DFT results

H_i close to the Si(111)–SiO2 boundary (3.4 Å into the amorphous SiO2 from interface 1, bonded to 1 O at charge +1, bonded to 1 Si at charge -1, Fermi level at the VBM of Si, against H2 molecules) was studied in HISS (remark: one site in one model; not checked against measurements), where its E_form(q = +1) equals 0.26 eV. The recoil ejection of SiF from the surface of Si(100)-(2×1) surface with one OH and one H per dimer (all OH on one side of the dimer row) after substitution of F for OH at 3.4 sites/nm² (kick along the outward normal to the group SiF as a whole, which has 3 Si-Si bonds to the surface and whose Si lies 1.51 Å below the highest atom, 1.18 nm² cell at 0 K) was studied in r²SCAN (remark: Bader's method divides the host's own bonds unreliably), where its q_Bader of the kicked Si (before the kick) equals 0.78 e and its average net atomic charge (Bader) per Si atom bonded to it before the recoil is applied equals 0.20 e. Within BEEF-vdW on rescaled rev-vdW-DF2 geometries, an interstitial hydrogen impurity just beneath the (10-11) face of ruthenium (1.5 H atoms/nm², most stable site 2.15 to 4.3 Å deep) (remark: the same calculation in rev-vdW-DF2 missed its lab check on pure metals) is found to have an energy with respect to surface-adsorbed H of 0.90 eV. An O atom (bonded to 3 In; 3.15 Å from the defect) at an O vacancy (charge +2; the missing O was bonded to 3 In; nearest metals In at 2.2 Å, In at 2.3 Å, In at 2.5 Å, In at 3.4 Å and In at 3.4 Å) in indium gallium oxide (amorphous, 2 In per 1 Ga) was studied in HSE06 on r2SCAN geometries (remark: such values missed their lab check; a learned potential made the glass), where its ¹⁷O quadrupolar coupling constant C_Q equals -3.46 MHz. Within PBEsol on HSE06 geometries, a substitutional Bi impurity at the Hf site in hafnon (hafnium(IV) silicate) (charge 0, spin 1/2, about D2d symmetry, nucleus: Hf with 8 O at 2.10 to 2.29 Å, 3.65 Å from the atom with the most spin, mean of 4 alike) (remark: the isotropic part lacks core polarization) is found to have an isotropic hyperfine coupling constant of ¹⁷⁷Hf of -3.58 MHz and a ¹⁷⁷Hf anisotropic hyperfine parameter b (A∥ = a + 2b) of -0.13 MHz. Within HSE06 ΔSCF, an In atom (bonded to 5 O at 2.03 to 2.28 Å; 4.2 Å from the defect's centre; 3.1 Å into the amorphous In2O3 from the interface) at an O vacancy with added N (charge +5; 0.4 Å into the amorphous In2O3 from the interface) in a stack of a-HfO2/a-In2O3 stack (remark: atoms' shifts narrowly missed their lab check; one small model of the interface; includes a wider rearrangement of the stack; an unsure alignment; atoms move off their sites; the passivant doesn't stay bonded at the defect; a lower structure may be missing) is found to have a ΔBE(In 3d) vs. the interior mean of defect-free amorphous In2O3 of 0.33 eV. Within HSE06 on r2SCAN geometries, an O atom (bonded to 4 Zn; 2.45 Å from the defect) at interstitial H (charge -1; as a hydroxyl; nearest metals Zn at 2.4 Å, Zn at 2.4 Å, Ga at 2.6 Å, In at 2.7 Å and Ga at 3.0 Å) in amorphous 1:3:6 indium-gallium-zinc oxide (remark: such values missed their lab check; a learned potential made the glass; metals trap two of the electrons, and in HSE06 such forms are almost never as stable as charge +1; includes a lasting rearrangement of the glass; the sign means little, as η is near 1) is found to have a ¹⁷O quadrupolar coupling constant C_Q of -3.39 MHz. AlMe2(OiPr) adsorbed on Ge(100)-(2×1), with one Cl on each dimer atom (coverage 0.78 per nm², intact) was studied in HSE06-D3//r2SCAN+rVV10 (remark: not checked against measurements; counts from the monomer, though the vapour can be largely dimers; at best metastable, as a reacted form is lower in r2SCAN+rVV10), where its binding energy to the surface (negative if bound) equals -0.53 eV.